Compound; Space group; System; Method; Remark; Result
InGaZnO4 in the amorphous state; -; "Zn atom (bonded to 4 O; 3.53 Å from the defect) at interstitial H (charge -1; as H on metal; nearest metals Zn at 1.6 Å, Ga at 1.7 Å, Zn at 3.0 Å, Zn at 3.2 Å and Ga at 3.3 Å)"; r²SCAN; "not checked against measurements; a learned potential made the glass; usually not the lowest form at this charge; without the cell's charged background, about 0.2 eV higher per unit of positive charge; with the core hole its sign may differ"; "initial-state ΔBE(Zn 1s) vs. the Zn mean in the defect-free film 0.32 eV; initial-state zinc 1s core-electron binding energy minus that of the same atom without the defect 0.14 eV"
perovskite-structured SrHfO3; -; epitaxial (001) film, in-plane biaxial strain of +3%, orthorhombic Pnma, pseudocubic cell with a ≤ b; GGA-PBEsol; not checked against measurements; "unit cell parameter a 4.194 Å; unit-cell dimension b 4.194 Å; c-axis length 4.002 Å; cell volume per formula unit 70.38 Å3; ⟨B–X–B⟩ angle (B = octahedral cation, X = bridging anion) 157.9 deg"
initially bare Cu(110), after adsorbing 1.4 Br per nm²; -; reaction Br(g) → Br(surface), 0.72 nm² cell; r2SCAN+rVV10; this method missed its lab check; avg. reaction energy, zero to current coverage -3.52 eV
tetragonal rutile SnO2; -; carbon substitutional on oxygen (C_O), charge +4, atom: C with 3 O at 1.43 to 1.45 Å and 1 Sn at 2.35 Å, part of the defect; HSE06 ΔSCF on r2SCAN geometries; "such values missed their lab check; metastable, as the same atoms form a lower defect; a lower, rearranged state exists"; ΔE_B(C 1s) relative to C_O (q = +2) 1.02 eV
clean GaSb(110); -; reaction Be (adatom) + Ga (top layer) → Be (top layer) + Ga (adatom) (an adatom's exchange into the top layer), 1.58 nm² cell; r2SCAN+rVV10; not checked against measurements; "forward activation energy 0.20 eV; reverse barrier height E_b,rev 0.73 eV"
O⁻ formation from gaseous VO2(OH) by electron-induced ion-pair dissociation, leaving VO(OH)⁺; -; -; PBE0-D3(BJ)//ωB97X-D3(BJ); not checked against measurements; thermochemical threshold at 0 K 12.10 eV
amorphous In-Ga-Zn-O (In:Ga:Zn = 4:1:1); -; In atom (bonded to 6 O at 2.07 to 2.50 Å), non-defective cell, melt-quench realization 2; r²SCAN; "such values missed their lab check, which had only other elements; a learned potential made the glass"; "¹¹⁵In quadrupole coupling C_Q (eQV_zz/h) 183 MHz; η (EFG) 0.67"
amorphous In-Ga-Zn oxide (In:Ga:Zn = 1:1:4); -; Zn atom (bonded to 5 O at 1.97 to 2.36 Å), defect-free, quenched sample 4; r²SCAN; "such values missed their lab check; a learned potential made the glass"; "nuclear quadrupole coupling constant C_Q of ⁶⁷Zn 26.7 MHz; η (EFG) 0.63"
tetragonal (P42/nmc) HfO2 with N on 6.25% of the anion sites and compensating vacancies on 3.12% of the O sites; -; stress-free, Hf32O58N4 cell; r²SCAN; "the same calculation in r2SCAN+rVV10 missed its lab check; the tetragonal cell is distorted, and is tetragonal only on average"; energy relative to the polar orthorhombic Pca2_1 phase 21.9 meV per formula unit
theta-TaN; P-6m2; B on N's site; RPBE; not checked against measurements; "P_min, lowest principal value of the elastic dipole tensor P_ij (P > 0 for expansion) 5.4 eV; P_2, elastic dipole tensor eigenvalue with P_1 ≤ P_2 ≤ P_3 (positive for expansion) 8.5 eV; highest principal component of the elastic dipole tensor, P_max (positive for expansion of the host) 8.5 eV"
(2×1) Si(100) with one hydrogen atom chemisorbed on each atom of the surface dimers; -; "etch step (*O)2(*SiH)SiF + HF(g) → (*O)(*SiH)SiF2 + *OH (HF breaking the Si-O back bond; O inserted in two of its back bonds), 1.18 nm² supercell"; r2SCAN+rVV10; its k-points omit Γ, so the gap may be too wide; "pre-reaction highest occupied energy level of the slab with respect to vacuum -5.54 eV; position of the slab's lowest empty level prior to reaction, with the vacuum level set to zero -3.76 eV"
Co substituting for Si at the coincidence interface of Si-terminated CoSi2(111) with N-terminated wurtzite AlN(000-1); -; antisite replacing Si, d = 3.2 Å from the interface plane, antisite density 1/1.10 nm⁻², coincidence cell 9:13, twist 13.9°, ε(AlN) = 0.7%, 0.7%; r²SCAN; "not checked against measurements; an idealized interface, with no sites tried inside the AlN; the antisite atom relaxes over 1 Å off that site"; solute segregation energy, referenced to a substitutional site in bulk CoSi2 (negative values favour segregation) -0.62 eV
CoI2; C2/m; -; RPBE//rev-vdW-DF2; "not checked against measurements; open d shells are described poorly without a U"; "Gibbs free energy of formation at 200 °C from solid Co and I2 gas at 1 bar (harmonic approximation) 0.277 eV per atom; Gibbs free energy of formation at 300 °C from solid Co and I2 gas at 1 bar (harmonic approximation) 0.328 eV per atom; Gibbs free energy of formation at 400 °C from solid Co and I2 gas at 1 bar (harmonic approximation) 0.378 eV per atom"
Ir; Fm-3m; tensile axis ∥ [100], all other σ_ij = 0; r²SCAN; past the first instability in r2SCAN; "transverse strain along [010] at 27.5% tensile strain -5.5 %; transverse strain along [010] at 30% tensile strain -5.8 %"
Ni_2 on graphene; -; lowest-energy isomer identified, without surface reaction; rev-vdW-DF2; "the same calculation in r2SCAN+rVV10 missed its lab check; the program warned about an electronic state"; E_b/n relative to isolated gas-phase atoms (positive = bound) 2.00 eV
gas-phase reaction SiEtF3 → SiEtF2 + F; -; -; a collision-limit estimate on ωB97M-V//PBE0-D3(BJ); not checked against measurements; "log10 of the upper limit to the high-pressure-limit rate constant (s⁻¹) at 200 °C -57.9; log10 of the upper limit to the high-pressure-limit rate constant (s⁻¹) at 300 °C -44.7; log10 of the upper limit to the high-pressure-limit rate constant (s⁻¹) at 400 °C -35.5"
zinc blende SiGe; F-43m; phosphorus–vacancy complex (P_Ge–V_Si), an ordered alloy, charge -1, spin 1, about C3v symmetry, nucleus: Si with 4 Ge at 2.40 to 2.41 Å, 6.23 Å from the atom with the most spin, mean of 6 alike; r2SCAN on HSE06 geometries; the ground state is unsure; atomic spin population (Voronoi partitioning) 0.019 electrons
gas-phase reaction MoO2Cl2 + HF → MoO2FCl + HCl; -; -; ωB97M(2)//PBE0-D3(BJ); not checked against measurements; enthalpy change of the reaction at 298 K 6.2 kJ/mol
aqueous [Bi(C6H4O2)(H2O)3]⁺; -; "roughly square pyramidal, singlet, ligand bound by 2 phenolic O; ligand, in any protonation state: catecholate"; B3LYP-D4/C-PCM with no outer waters; -; "shortest bond length from Bi to the ligand's phenolic O 2.153 Å; longest bond length from Bi to the ligand's phenolic O 2.189 Å; shortest Bi–OH2 bond length 2.497 Å; maximum Bi–O distance to coordinated water 2.569 Å"
CCHCHCHCO adsorbed on the Pt(111) surface; -; -; r2SCAN+rVV10//rev-vdW-DF2; the same calculation in rev-vdW-DF2 missed its lab check; ΔE_f (vs. CH4(g), H2O(g), H2(g)) 5.83 eV
gaseous Al(SH)3; -; name: tris(sulfanyl)aluminium; ωB97M-V//ωB97X-D3(BJ); -; "weight of S-centered 3p orbitals in the vertical-ionization hole orbital 99 %; root-mean-square radius of the orbital emptied on vertical ionisation 2.2 Å"
the gas-phase dissociative ionization e⁻ + MoCl2(OH) → MoCl(OH)⁺ + Cl + 2 e⁻; -; -; r2SCAN-D4//ωB97X-D3(BJ); not checked against measurements; thermochemical threshold at 0 K 12.03 eV
two-atom system of uncharged K and Lu in free space; -; head-on impact, CM-frame energies, lowest electronic state obtained; scalar-relativistic LDA; not checked against measurements; "distance of closest approach at 1000 eV 0.594 Å; distance of closest approach at 3000 eV 0.4242 Å"
bare (010) surface of NiSi (space group Pnma, b < a and b < c); -; "surface Si atom (bonded to 4 Ni and Si, and to O of the adsorbate; level with the adsorbate-free surface's top heavy atom) beside reacted MoOCl4 (split into Cl3MoO (on Ni and Si) and Cl (on Si)), coverage 0.89 × 10¹⁴ cm⁻²"; RPBE ΔSCF on r2SCAN+rVV10 geometries; "its lab check passed, but had no case like this; the thin slab distorts; the surface is metastable, as it has a lower form; other products may be lower"; "Si 2p3/2 XPS peak position on a Fermi-referenced binding-energy scale calibrated with one measured line 99.89 eV; ΔE_B(Si 2p3/2) relative to the substrate line 0.21 eV"
gas-phase reaction e + TiCl3(NH3) → NH3⁺ + TiCl3 + 2e; -; -; ωB97M-V//ωB97X-D3(BJ); not checked against measurements; thermochemical threshold at 0 K 11.41 eV
initially bare TiN(100) with 2.8 N per nm² removed and 3 Cl put in place of each; -; surface unit cell of 0.71 nm²; RPBE//r2SCAN+rVV10; a rebuilt layer, which a real surface needn't reach; "work function Φ 4.50 eV; work function change relative to the unmodified surface 1.87 eV"
the gas-phase dissociative electron attachment e⁻ + SbO2(OH) → SbO(OH) + O⁻; -; -; ωB97M-V//ωB97X-D3(BJ); not checked against measurements; thermochemical threshold at 0 K 0.59 eV
perovskite-structured CaHfO3; -; (001) film, -1% epitaxial strain, P21/m structure; r2SCAN+rVV10; not checked against measurements; "⟨Ca–X⟩ bond length 2.427 Å; shortest Ca bond length 2.299 Å; effective co-ordination number of calcium 6.4; largest Ca displacement magnitude u_max from ideal positions 0.31 Å; ⟨Hf–X⟩ bond length 2.072 Å; shortest Hf bond length 2.061 Å"
RuO3 adsorbed on Ru(0001) with an Si precoverage of 15.7 nm⁻²; -; 1.02 nm² surface supercell; rev-vdW-DF2; "the surface itself rearranges; an adsorbed state may be short-lived; the layer is metastable"; "net charge of the adsorbed species by Bader analysis -4.46 e; change in work function due to adsorption -0.52 eV; largest harmonic frequency of the adsorbed species 589 cm^-1"
amorphous In-Ga-Zn-O (In:Ga:Zn = 5:1:6); -; "Zn atom (neighbours O at 1.97, 1.98 and 2.12 Å; H at 1.60 Å; nearest metal Zn at 2.59 Å; 1.6 Å from the defect) at interstitial H (charge -1; as H on metal; nearest metals Zn at 1.6 Å, Zn at 1.7 Å, In at 2.7 Å, In at 3.4 Å and Ga at 3.6 Å)"; HSE06 on r2SCAN geometries; "such values missed their lab check; a learned potential made the glass; usually not the lowest form at this charge; includes a lasting rearrangement of the glass"; "nuclear quadrupole coupling constant C_Q of ⁶⁷Zn 30.2 MHz; η (EFG) 0.58"
amorphous Si3N4 with 4.3×10¹⁴ cm⁻² NH2 and 4.3×10¹⁴ cm⁻² NH; -; "tetrakis(dimethylamido)hafnium adsorbed on a full inhibitor layer of CF3COOH (bound by CF3COOH + NH2* → C2O2F3* + NH3; 3.4 per nm²), less one molecule per cell,, 1.16 nm² surface unit cell"; HSE06-D3(BJ)//r2SCAN+rVV10; "not checked against measurements; one patch of a glass that a learned potential made; the slab has a lower form"; molecular E_ads, negative for exothermic adsorption -0.76 eV
t-phase (P42/nmc) HfO2 with La dopants on 6.25% of cation sites and both compensating (1.56%) and uncompensated (3.12%) vacancies on the O sublattice; -; relaxed lattice parameters and positions (zero stress), one Hf30La2O61 SQS, no configurational averaging; GGA-PBEsol; "not checked against measurements; the tetragonal cell is distorted, and is tetragonal only on average"; ε_∞ (mean) 5.54